We ran r2SCAN on LiPdH in P4/mmm and found that its interband contribution to ε_2 at 3 eV is 11 and its interband contribution to ε_2 at 5 eV is 3.7.
We ran r2SCAN on Ti3Si2 in P4/mbm and found that its interband contribution to ε_2 at 0.5 eV is 39, its interband contribution to ε_2 at 0.75 eV is 35, its interband contribution to ε_2 at 1 eV is 32, its interband contribution to ε_2 at 1.25 eV is 24, its interband contribution to ε_2 at 1.5 eV is 21 and its interband contribution to ε_2 at 2 eV is 18.
We ran r2SCAN on PaPt3 in P63/mmc and found that its interband contribution to ε_2 at 3 eV is 17 and its interband contribution to ε_2 at 5 eV is 17.
When fcc Pr in Fm-3m is calculated with r2SCAN, the interband contribution to ε_2 at 3 eV is 12 and the interband contribution to ε_2 at 5 eV is 2.4.